- (11-20)-oriented AlBaPdZn surface (R3m, #160), 6.5 Å film: r²SCAN D(E) averaged from about 0.2 eV below to about 0.2 eV above E_F 0.430 states/eV per atom
- CoCu4Ni3 (R3m, #160): r²SCAN D(E) averaged from about 0.2 eV below to about 0.2 eV above E_F 0.707 states/eV per atom, spin polarization around the Fermi energy -55.24 %, maximum local spin moment 1.926 μB
- (11-20)-oriented GaNTi6 surface (R-3, #148), 3.8 Å film: HSE06 D(E) averaged from about 0.2 eV below to about 0.2 eV above E_F 0.695 states/eV per atom
- V6Ga2C, (101) film, about 9 Å thick (on the ordered crystal's own axes), with W for the outermost V: GAM D(E) averaged from about 0.2 eV below to about 0.2 eV above E_F 0.857 states/eV per atom
- Nb8Pd, (001) film, about 14 Å thick ({110} on the underlying cubic axes), with Zr for the outermost Nb: HSE06 D(E) averaged from about 0.2 eV below to about 0.2 eV above E_F 1.088 states/eV per atom
- (110)-oriented AlCo2Si surface (P4/mmm, #123), 7.6 Å film: LDA D(E) averaged from about 0.2 eV below to about 0.2 eV above E_F 0.877 states/eV per atom
- Ba3O2 (I4_1md, #109): TM D(E) averaged from about 0.2 eV below to about 0.2 eV above E_F 0.428 states/eV per atom
- Mo5TiV6, (010) surface slab, about 13 Å thick ({110} on the underlying cubic axes), with Mn for the outermost V: PBEsol D(E) averaged from about 0.2 eV below to about 0.2 eV above E_F 0.905 states/eV per atom, spin polarization around the Fermi energy -5.08 %
- HfNb2Mo8 (C2/m), (001) surface, 13.7 Å film: HSE06 D(E) averaged from about 0.2 eV below to about 0.2 eV above E_F 0.587 states/eV per atom
- Nb5Mn4Ru (P4/mmm), (110) surface, 8.6 Å film: HSE06 (remark: doubtful: the cells may be in different spin or electronic states, so their differences needn't come from the stated change) D(E) averaged from about 0.2 eV below to about 0.2 eV above E_F 0.408 states/eV per atom
- CMoN2Nb3 (Immm, #71): HSE06 D(E) averaged from about 0.2 eV below to about 0.2 eV above E_F 0.310 states/eV per atom
- Cu3Sn (Pm-3m), (311) surface, 10.3 Å film: PBEsol D(E) averaged from about 0.2 eV below to about 0.2 eV above E_F 0.335 states/eV per atom